Calculated properties

Within DFT-r2SCAN, BaMn3S4 (No. 36) is found to have a crystallographic density D_x of 3.86 g/cc and a cohesive energy of 4.35 eV atom⁻¹.

Within DFT-r2SCAN, Y3ScO6 (R3) is found to have a crystallographic density D_x of 4.92 g/cc, an E_compound − E_competing phases of 61 meV per atom and a cohesive energy of 7.15 eV atom⁻¹.

Within r²SCAN+rVV10, WO3(N2O4) (No. 4) is found to have a crystallographic density D_x of 4.11 g/cc, an E_compound − E_competing phases of 28 meV per atom and a cohesive energy of 4.84 eV atom⁻¹.

Mn3B2 (No. 65) was studied in DFT-r2SCAN, where its crystallographic density D_x equals 6.41 g/cc, its E_compound − E_competing phases equals 78 meV per atom, its cohesive energy equals 4.71 eV atom⁻¹ and its total DOS at the Fermi energy equals 0.51 per eV per atom.